DFT results

Pt6BaB3 (P1) by r2SCAN meta-GGA → ε2 at 0.5 eV excluding the intraband (Drude) term 45, ε2 at 0.75 eV excluding the intraband (Drude) term 33, ε2 at 1 eV excluding the intraband (Drude) term 31, ε2 at 1.25 eV excluding the intraband (Drude) term 27, ε2 at 1.5 eV excluding the intraband (Drude) term 24, ε2 at 2 eV excluding the intraband (Drude) term 18
C15H19BBr2Fe (P-1) by r2SCAN + spin-orbit coupling → r2SCAN Eg w/ SOC 2.28 eV
GaSc2Y (Cmcm) by r2SCAN meta-GGA → N(EF) 0.75 per eV per atom
VInO2 (C2/m) by r2SCAN+U → mean net atomic charge of In from Bader analysis 0.67 e, mean net atomic charge of V from Bader analysis 1.94 e, mean net atomic charge of O from Bader analysis -1.30 e
CrPTe (P2_13) by r2SCAN meta-GGA → ∂Eg/∂p 29.3 meV/GPa, calculated change in band gap per unit volumetric strain -2.45 eV, calculated V(∂Eg^dir/∂V) -2.55 eV, d ln M/d ln V 0.55, modulus of hydrostatic compression 83.6 GPa
TaCu2AgS4 (I-42m) by r2SCAN meta-GGA → valence-band hole effective mass within the ab plane 0.68 m_e, hole effective mass along [001] 1.5 m_e
SnSr2Se4 (P2_1/c) by r2SCAN+rVV10 → atomic volume 29 Å³/atom
HfCuKF7 (Cmcm) by r2SCAN shifted to the HSE06 gap → static refractive index n(0) 1.49, clamped-ion dielectric permittivity ε(∞) 2.23, 589 nm refractive index 1.50, long-wavelength birefringence 0.036, optical anisotropy Δn (589 nm) 0.041, Abbe number 80